LuNi2B2C (I4/mmm), (100) surface, 7.0 Å film by DFT (PBEsol) (remark: doubtful: it includes the strain energy of another functional's geometry) → surface energy 2.73 J/m²